Calculated properties

Crystal; Space group; Theory; Formation enthalpy [eV/atom]
ScFe6Co6; C2/m; PBE; -0.06